DFT results

We ran HSE06 on a Mg_Sn center in rutile SnO₂ in No. 136 (charge +1, spin 3/2, about Cs symmetry, nucleus: Sn with 6 O at 2.01 to 2.16 Å, 2.16 Å from the atom with the most spin, mean of 2 alike) (remark: a lower, rearranged state exists; the ground state is unsure; the isotropic part lacks core polarization) and found that its A(¹¹⁹Sn) principal value (smallest in magnitude) is 45.7 MHz, its principal ¹¹⁹Sn hyperfine coupling constant of intermediate magnitude is 46.9 MHz and its A(¹¹⁹Sn) principal value (largest in magnitude) is 51.7 MHz.